Calculated properties

[r²SCAN] am-InGaZnO4, Zn atom (bonded to 5 O at 2.03 to 2.35 Å), defect-free, quenched sample 5 (remark: such values missed their lab check; a learned potential made the glass): quadrupole coupling C_Q of ⁶⁷Zn = -7.4 MHz, field-gradient asymmetry η = 0.85
[r²SCAN with semicore states] amorphous In-Zn oxide (In:Zn = 1:3), Zn atom (bonded to 5 O at 1.94 to 2.15 Å), defect-free, quenched sample 2 (remark: such values missed their lab check; a learned potential made the glass): quadrupole coupling C_Q of ⁶⁷Zn = -14.9 MHz
[r²SCAN] non-crystalline Ga-Zn oxide of metal composition Ga:Zn = 1:5, Zn atom (bonded to 4 O; 3.00 Å from the defect) at interstitial H (charge -1; as H on metal; nearest metals Zn at 1.6 Å, Zn at 2.7 Å, Zn at 2.8 Å, Zn at 3.0 Å and Zn at 3.2 Å) (remark: such values missed their lab check; a learned potential made the glass; usually not the lowest form at this charge; includes a lasting rearrangement of the glass): quadrupole coupling C_Q of ⁶⁷Zn = 32.3 MHz, field-gradient asymmetry η = 0.17
[r²SCAN] amorphous In-Ga-Zn oxide (In:Ga:Zn = 2:1:3), Zn atom (bonded to 6 O at 1.98 to 2.38 Å), defect-free, quenched sample 2 (remark: such values missed their lab check; a learned potential made the glass): quadrupole coupling C_Q of ⁶⁷Zn = 19.0 MHz, field-gradient asymmetry η = 0.48
[HSE06 on r²SCAN geometries] amorphous In-Ga-Zn oxide (In:Ga:Zn = 4:1:1), Zn atom (bonded to 5 O at 1.94 to 2.19 Å), defect-free, quenched sample 2 (remark: such values missed their lab check; a learned potential made the glass): quadrupole coupling C_Q of ⁶⁷Zn = 30.6 MHz
[LAK on r²SCAN geometries] amorphous In-Ga-Zn oxide (In:Ga:Zn = 2:1:2), Zn atom (bonded to 4 O; 2.57 Å from the defect) at an O vacancy (charge 0; the missing O was bonded to 1 In, 1 Ga and 2 Zn; nearest metals Zn at 1.5 Å, Ga at 1.7 Å, In at 1.9 Å, Zn at 2.6 Å and Zn at 3.6 Å) (remark: such values missed their lab check; a learned potential made the glass): quadrupole coupling C_Q of ⁶⁷Zn = 34.2 MHz
[HSE06 on r²SCAN geometries] a-In–Ga–Zn–O with cation ratio In:Ga:Zn = 4:2:3, Zn atom (bonded to 4 O; 3.42 Å from the defect) at interstitial H (charge -1; as H on metal; nearest metals In at 1.8 Å, Zn at 2.3 Å, In at 2.8 Å, Zn at 3.0 Å and Zn at 3.1 Å) (remark: such values missed their lab check; a learned potential made the glass; usually not the lowest form at this charge): quadrupole coupling C_Q of ⁶⁷Zn = 28.2 MHz
[HSE06 on r²SCAN geometries] a-In–Ga–Zn–O with cation ratio In:Ga:Zn = 10:1:1, Zn atom (bonded to 5 O at 1.94 to 2.32 Å), defect-free, quenched sample 1 (remark: such values missed their lab check; a learned potential made the glass): quadrupole coupling C_Q of ⁶⁷Zn = -18.0 MHz
[r²SCAN with semicore states] amorphous In-Ga-Zn oxide (In:Ga:Zn = 1:3:2), Zn atom (bonded to 4 O at 1.97 to 2.04 Å), defect-free, quenched sample 7 (remark: such values missed their lab check; a learned potential made the glass): quadrupole coupling C_Q of ⁶⁷Zn = 41.4 MHz
[HSE06 on r²SCAN geometries] non-crystalline Ga-Zn oxide of metal composition Ga:Zn = 1:2, Zn atom (bonded to 4 O; 2.98 Å from the defect) at an O vacancy (charge 0; the missing O was bonded to 4 Zn; nearest metals Zn at 1.5 Å, Zn at 1.5 Å, Zn at 1.8 Å, Ga at 2.9 Å and Zn at 3.0 Å) (remark: such values missed their lab check; a learned potential made the glass): quadrupole coupling C_Q of ⁶⁷Zn = 23.3 MHz
[HSE06 on r²SCAN geometries] amorphous In-Zn oxide (In:Zn = 1:5), Zn atom (bonded to 4 O at 1.95 to 2.00 Å) (the higher in coupling of 2 such), defect-free, quenched sample 1 (remark: such values missed their lab check; a learned potential made the glass): quadrupole coupling C_Q of ⁶⁷Zn = 14.4 MHz
[HSE06 on r²SCAN geometries] a-In–Ga–Zn–O with cation ratio In:Ga:Zn = 1:1:2, Zn atom (bonded to 4 O at 1.89 to 2.10 Å), defect-free, quenched sample 6 (remark: such values missed their lab check; a learned potential made the glass): quadrupole coupling C_Q of ⁶⁷Zn = 26.4 MHz
[HSE06 on r²SCAN geometries] a-In–Ga–Zn–O with cation ratio In:Ga:Zn = 5:1:6, Zn atom (bonded to 4 O; 3.36 Å from the defect) at interstitial H (charge +1; as a hydroxyl; nearest metals Zn at 2.4 Å, Zn at 2.6 Å, In at 2.7 Å, In at 2.9 Å and Zn at 3.0 Å) (remark: such values missed their lab check; a learned potential made the glass): quadrupole coupling C_Q of ⁶⁷Zn = 28.0 MHz
[LAK on r²SCAN geometries] amorphous In-Ga-Zn oxide (In:Ga:Zn = 1:3:6), Zn atom (bonded to 4 O at 1.87 to 2.14 Å), defect-free, quenched sample 2 (remark: such values missed their lab check; a learned potential made the glass): quadrupole coupling C_Q of ⁶⁷Zn = -31.3 MHz
[HSE06 on r²SCAN geometries] amorphous In-Ga-Zn oxide (In:Ga:Zn = 3:1:2), Zn atom (bonded to 4 O; 3.99 Å from the defect) at interstitial H (charge +1; as a hydroxyl; nearest metals In at 2.6 Å, In at 2.7 Å, In at 2.8 Å, Ga at 2.8 Å and In at 2.9 Å) (remark: such values missed their lab check; a learned potential made the glass): quadrupole coupling C_Q of ⁶⁷Zn = 18.0 MHz
[r²SCAN with semicore states] a-In–Ga–Zn–O with cation ratio In:Ga:Zn = 2:2:1, Zn atom (bonded to 4 O at 1.91 to 2.09 Å), defect-free, quenched sample 6 (remark: such values missed their lab check; a learned potential made the glass; the sign means little, as η is near 1): quadrupole coupling C_Q of ⁶⁷Zn = 20.7 MHz
[HSE06 on r²SCAN geometries] non-crystalline In-Zn oxide of metal composition In:Zn = 1:1, Zn atom (bonded to 4 O; 3.78 Å from the defect) at interstitial H (charge -1; as a hydroxyl; nearest metals In at 2.7 Å, In at 2.7 Å, In at 2.9 Å, In at 3.1 Å and Zn at 3.1 Å) (remark: such values missed their lab check; a learned potential made the glass; it may ionize in a larger cell; metals trap two of the electrons, and in HSE06 such forms are almost never as stable as charge +1; includes a lasting rearrangement of the glass): quadrupole coupling C_Q of ⁶⁷Zn = 9.5 MHz